{"compound": "zinc-blende gallium arsenide", "space_group": "F4̄3m", "system": "vacancy-tellurium pair (VGa–TeAs), charge -1, spin 1/2, about Cs symmetry, nucleus: As with 3 Ga at 2.42 to 2.45 Å, 3.68 Å from the atom with the most spin, mean of 2 alike", "method": "PBEsol on HSE06 geometries", "remark": "sensitive to the k-mesh; the isotropic part lacks core polarization; in a test radical the isotropic part was over 25% off the all-electron value", "isotropic hyperfine coupling to arsenic-75 [MHz]": 77.7, "⁷⁵As anisotropic hyperfine constant b (A∥ = a + 2b) [MHz]": 16.1}